{"formula": "V_Ge center in the near-interface region of SiO2-on-Si0.75Ge0.25(110) with Si0.75Ge0.25 strained in plane to Si", "case": "distance from interface 1 into Si0.75Ge0.25 = 2.8 Å, 4 bonds to Si", "xc": "TASK", "remark": "one site in one model; a metastable level in HSE06; a nearby site is lower; a lower state of another sort isn't counted; the same calculation in HSE06 missed its lab check", "-1/-2 CTL relative to the Si0.75Ge0.25 VBM [eV]": 0.76}